DFT results

tetragonal MnBe3S4 (I-42m, no. 121); DFT-r2SCAN; calculated band gap 2.54 eV
orthorhombic GaCdSbS (Pmn2_1, no. 31); DFT-HSE06; calculated band gap 0.98 eV
trigonal Tl2S (dithallium sulfide) (P-3m1, no. 164); DFT-HSE06; calculated band gap 0.00 eV; vs measured: Tl2S (R-3): band gap 1.0 eV (approximate)
orthorhombic Ta2Lu3NaRb4O12 (P222_1, no. 17); r2SCANh; calculated band gap 4.91 eV
monoclinic GaInSe3 (Cc, no. 9); DFT-HSE06; calculated band gap 1.79 eV
ScInN2 (R-3m); DFT-HSE06; calculated band gap 3.07 eV
tetragonal TlRbO2 (I-42d, no. 122); DFT-HSE06; calculated band gap 1.69 eV
Ag2MgSiTe4 (Pc); DFT-r2SCAN; calculated band gap 1.45 eV
monoclinic Ti4Cu3Li2Na3O12 (C2/m, no. 12); r2SCANh; calculated band gap 2.35 eV
monoclinic ZnCu4Pt2 (C2/m, no. 12); DFT-r2SCAN; calculated band gap 0.00 eV
orthorhombic PbCa2GeTe4 (Cmmm, no. 65); G0W0 with spin-orbit coupling; calculated band gap 0.66 eV
orthorhombic GeTe (germanium(II) telluride) (Cmc2_1, no. 36); HSE06 with spin-orbit coupling; calculated band gap 0.79 eV; vs measured: GeTe (amorphous): optical gap 0.7 eV (amorphous)